fluorinated MgO(111), with 13.1 bridging F per nm², recoil ejection of Mg from the surface, outward normal kick of 16.58 eV, Mg site with 3 Mg-O and 3 Mg-F bonds to the surface, 0.96 Å down from the uppermost atom, 0.91 nm² surface cell at 0 K, one trajectory | r²SCAN molecular dynamics | restoring force on the magnesium atom at t = 4.75 fs 3.32 eV/Å | restoring force on the magnesium atom at t = 9.74 fs 1.48 eV/Å | restoring force on the magnesium atom at t = 14.03 fs 1.44 eV/Å | restoring force on the magnesium atom at t = 19.34 fs 3.76 eV/Å | restoring force on the magnesium atom at t = 24.07 fs 4.89 eV/Å | restoring force on the magnesium atom at t = 30.46 fs 4.81 eV/Å